Simulation summary

r²SCAN+rVV10 predicts that antipolar orthorhombic Pbca ZrO2 with a beryllium cation fraction of 6.25% and a compensating oxygen-vacancy concentration of 3.12% of O sites (unstressed, disorder represented by a single Zr30Be2O62 quasirandom cell) has a mean net Bader charge of Be of 1.76 e, a mean net Bader charge of Zr of 2.68 e and a mean net Bader charge of O of -1.35 e.
r²SCAN+rVV10 gives beryllium-doped Hf0.5Zr0.5O2, monoclinic P21/c polymorph, 3.12% cation-site substitution, 1.56% of O sites vacant as compensation (unstressed, disorder represented by a single Zr16Hf15BeO63 quasirandom cell) a mean net Bader charge of Be of 1.76 e, a mean net Bader charge of Hf of 2.72 e, a mean net Bader charge of Zr of 2.68 e and a mean net Bader charge of O of -1.36 e.
r²SCAN+rVV10 gives antipolar orthorhombic (Pbca) Hf0.5Zr0.5O2 with Be on 6.25% of the cation sites and compensating vacancies on 3.12% of the O sites (stress-free, one quasi-random Hf15Zr15Be2O62 cell) a mean net Bader charge of Be of 1.76 e, a mean net Bader charge of Hf of 2.73 e, a mean net Bader charge of Zr of 2.68 e and a mean net Bader charge of O of -1.36 e.
r²SCAN+rVV10 gives beryllium-doped HfO2, monoclinic P21/c polymorph, 3.12% cation-site substitution, 1.56% of O sites vacant as compensation (lattice-matched to the polar phase's (001) plane under -2% biaxial strain, own minimum-energy orientation, cation disorder from a single Hf31BeO63 SQS) a mean net Bader charge of Be of 1.76 e, a mean net Bader charge of Hf of 2.71 e and a mean net Bader charge of O of -1.36 e.
r²SCAN+rVV10 predicts that polar orthorhombic (Pca21) HfO2 with Be on 9.38% of the cation sites and compensating vacancies on 4.69% of the O sites (stress-free, one quasi-random Hf29Be3O61 cell) (remark: the polar phase is strongly distorted; a more distorted form of the stress-free polar phase is lower) has a mean net Bader charge of Be of 1.77 e, a mean net Bader charge of Hf of 2.72 e and a mean net Bader charge of O of -1.38 e.